PBEsol on HSE06 geometries gives Sn on Ge's site next to a vacancy of Si in zinc-blende SiGe (F-43m) (an ordered alloy, charge 0, spin 1, about C3v symmetry, nucleus: Ge with 4 Si at 2.39 to 2.41 Å, 4.01 Å from the atom with the most spin, mean of 6 alike) (remark: the ground state is unsure; probably depends on the cell's size; the isotropic part lacks core polarization) an isotropic component of the germanium-73 hyperfine tensor of -1.60 MHz and an anisotropic ⁷³Ge hyperfine coupling constant b (A∥ = a + 2b) of -0.75 MHz.
PBEsol on HSE06 geometries predicts that Os_Ge in argutite (GeO2) (charge +1, spin 3/2, about D2h symmetry, nucleus: Ge with 6 O at 1.87 to 1.95 Å, 3.48 Å from the atom with the most spin, mean of 4 alike) (remark: the ground state is unsure; not a gapped ground state in this method; the isotropic part lacks core polarization) has an isotropic component of the germanium-73 hyperfine tensor of -1.67 MHz and an anisotropic ⁷³Ge hyperfine coupling constant b (A∥ = a + 2b) of -0.14 MHz.
DD-PBE0 on HSE06 geometries predicts that interstitial Mn in diamond-cubic Ge (Fd-3m) (at the measured lattice, charge +1, spin 2, about C3v symmetry, nucleus: Ge with 4 Ge at 2.45 to 2.51 Å and 1 Mn at 2.86 Å, 2.86 Å from the atom with the most spin, mean of 3 alike) (remark: the isotropic part lacks core polarization) has an isotropic component of the germanium-73 hyperfine tensor of -3.06 MHz and an anisotropic ⁷³Ge hyperfine coupling constant b (A∥ = a + 2b) of -0.67 MHz.
DD-PBE0 on HSE06 geometries predicts that the Sc_Zr-Ge_Zr complex in monoclinic ZrO2 (P2_1/c) (charge 0, spin 1/2, about C1 symmetry, nucleus: Ge with 6 O at 1.86 to 2.02 Å, part of the defect, 1.86 Å from the atom with the most spin) (remark: a lower, rearranged state exists; the isotropic part lacks core polarization) has an isotropic component of the germanium-73 hyperfine tensor of 7.33 MHz and an anisotropic ⁷³Ge hyperfine coupling constant b (A∥ = a + 2b) of 0.21 MHz.